Simulation summary

HSE06 on r2SCAN geometries predicts that an O atom (bonded to 3 In and 1 Ga at 1.86 to 2.35 Å) in amorphous In-Ga mixed oxide with a molar In-to-Ga ratio of 1:1 (pristine structure from quench run 4) (remark: such values missed their lab check; a learned potential made the glass) has a ¹⁷O quadrupole coupling constant (C_Q) of 4.17 MHz.
r²SCAN gives an O atom (bonded to 1 In, 1 Ga and 2 Zn at 1.90 to 2.19 Å) in amorphous InGaZnO_x (In/Ga/Zn molar ratio 2/1/3) (pristine structure from quench run 2) (remark: such values missed their lab check; a learned potential made the glass) a ¹⁷O quadrupole coupling constant (C_Q) of -3.01 MHz and an electric field gradient asymmetry parameter of 0.16.
LAK on r2SCAN geometries gives an O atom (bonded to 1 Ga and 3 Zn; 3.73 Å from the defect) at interstitial H (charge +1; as a hydroxyl; nearest metals Ga at 2.4 Å, Zn at 2.5 Å, Zn at 2.5 Å, Ga at 2.7 Å and Ga at 2.8 Å) in amorphous Ga-Zn mixed oxide with a molar Ga-to-Zn ratio of 2:1 (remark: such values missed their lab check; a learned potential made the glass) a ¹⁷O quadrupole coupling constant (C_Q) of 2.33 MHz.
r²SCAN predicts that an O atom (bonded to 1 In, 1 Ga and 2 Zn; 3.00 Å from the defect) at an O vacancy holding one H (charge +1; as H on metal; the missing O was bonded to 1 In, 1 Ga and 1 Zn; nearest metals Ga at 2.0 Å, In at 2.3 Å, Zn at 2.5 Å, Ga at 2.8 Å and Ga at 3.2 Å) in amorphous InGaZnO4 (remark: such values missed their lab check; a learned potential made the glass) has a ¹⁷O quadrupole coupling constant (C_Q) of -3.05 MHz and an electric field gradient asymmetry parameter of 0.19.
HSE06 on r2SCAN geometries predicts that an O atom (of a hydroxyl; neighbours In at 2.19 Å (which has 5 O), In at 2.25 Å (6 O), In at 2.42 Å (6 O); H at 0.979 Å; 0.98 Å from the defect) at an O vacancy holding two H (charge +2; as one H on metal and a hydroxyl; the missing O was bonded to 4 In; nearest metals In at 2.1 Å, In at 2.2 Å, In at 2.7 Å, In at 3.1 Å and In at 3.5 Å) in amorphous In-Zn mixed oxide with a molar In-to-Zn ratio of 2:1 (remark: such values missed their lab check; a learned potential made the glass) has a ¹⁷O quadrupole coupling constant (C_Q) of -6.22 MHz and an electric field gradient asymmetry parameter of 0.67.
HSE06 on r2SCAN geometries predicts that an O atom (bonded to 1 Ga and 3 Zn; 2.88 Å from the defect) at interstitial H (charge -1; as H on metal; nearest metals Zn at 1.6 Å, Zn at 1.8 Å, Zn at 2.6 Å, Ga at 2.9 Å and Zn at 3.2 Å) in amorphous Ga-Zn oxide (Ga:Zn = 1:5) (remark: such values missed their lab check; a learned potential made the glass; usually not the lowest form at this charge) has a ¹⁷O quadrupole coupling constant (C_Q) of -2.59 MHz.
HSE06 on r2SCAN geometries predicts that an O atom (bonded to 4 Zn; 2.79 Å from the defect) at interstitial H (charge -1; as H on metal; nearest metals Zn at 1.6 Å, Zn at 1.7 Å, Zn at 2.7 Å, Zn at 3.0 Å and Zn at 3.0 Å) in amorphous InGaZnO_x (In/Ga/Zn molar ratio 1/3/6) (remark: such values missed their lab check; a learned potential made the glass; usually not the lowest form at this charge) has a ¹⁷O quadrupole coupling constant (C_Q) of -2.46 MHz.
LAK on r2SCAN geometries gives an O atom (bonded to 1 In, 1 Ga and 2 Zn; 3.18 Å from the defect) at an O vacancy holding two H (charge +2; as one H on metal and a hydroxyl; the missing O was bonded to 1 In, 2 Ga and 1 Zn; nearest metals Zn at 1.8 Å, In at 2.0 Å, Ga at 2.4 Å, Ga at 2.8 Å and Ga at 3.2 Å) in amorphous InGaZnO_x (In/Ga/Zn molar ratio 1/2/1) (remark: such values missed their lab check; a learned potential made the glass; includes a lasting rearrangement of the glass) a ¹⁷O quadrupole coupling constant (C_Q) of 2.40 MHz.